Task: estimate the r2SCAN meta-GGA result for Ti<sub>6</sub>HfAl (P-6m2, hexagonal).
Answer: unit-cell parameter a 5.910 Å, cell length c 4.684 Å, density 5.776 g/cm3, ⟨d<sub>NN</sub>⟩ 2.893 Å, min. Al–1NN distance 2.886 Å and distance from aluminum to the furthest atom in its first coordination sphere 2.955 Å

Task: estimate the r2SCAN meta-GGA result for Ba<sub>4</sub>N<sub>2</sub>HBr (R-3m, rhombohedral) (+1.5% isotropic strain within the (0001) plane).
Answer: unit-cell parameter a 4.137 Å, cell length c 43.97 Å, density 5.031 g/cm3, ⟨d<sub>NN</sub>⟩ 2.914 Å, min. Br–1NN distance 3.454 Å and distance from bromine to the furthest atom in its first coordination sphere 3.454 Å